According to r2SCAN, the (011) surface of Sc6Ni2Pd in Immm (no spin) has a work function φ of 3.59 eV.
According to r2SCAN, a (010)-oriented beta-WB surface in Cmcm has a work function φ of 4.56 eV.
According to r²SCAN+rVV10, a (20-1)-oriented Ge2AsTe4 surface in C2/m has a work function φ of 4.77 eV.
At the r²SCAN+rVV10 level, the (312) surface of ZrW7 in P4/mmm shows a work function φ of 4.14 eV.
At the r2SCAN level, the (101) surface of SmIrSb in Pnma shows a work function φ of 3.12 eV.
According to r²SCAN+rVV10, a (10-10)-oriented ZnHf5Sb3 surface in P6_3/mcm has a work function φ of 4.26 eV.
At the r2SCAN level, a (110)-oriented OsMg2Y3 surface in Cmmm shows a work function φ of 3.09 eV.
According to r2SCAN, the (001) surface of ZrVSi in P4/nmm has a work function φ of 2.82 eV.
According to r²SCAN+rVV10, a (210)-oriented HgRh2Th2 surface in P4/mbm has a work function φ of 3.91 eV.
According to r2SCAN, a (221)-oriented Al2Hf3 surface in P4_2/mnm has a work function φ of 3.86 eV.
According to r2SCAN, a (131)-oriented Sc6AsS3 surface in C2/m has a work function φ of 3.18 eV.
At the r2SCAN level, a (101)-oriented OsMn surface in Pmma shows a work function φ of 4.22 eV.
At the r²SCAN+rVV10 level, a (310)-oriented Sc5Sb4S surface in I4/m shows a work function φ of 4.00 eV.
At the r2SCAN level, a (20-1)-oriented AlMn3Sc2 surface in C2 shows a work function φ of 3.04 eV.
According to r2SCAN, a (111)-oriented Al6Fe surface in Cmcm (spin-paired calculation) has a work function φ of 4.32 eV.
At the r2SCAN level, the (111) surface of antiperovskite Ti3InC in Pm-3m shows a work function φ of 4.67 eV.